1. KCaCO3F (P-6m2): DFT-r2SCAN hole mass (in the ab plane) 1.1 m_e
2. C3H5N3S (P21/c): r2SCAN+rVV10 hole mass (along b) 2.2 m_e, hole mass (at 18° from c) 19 m_e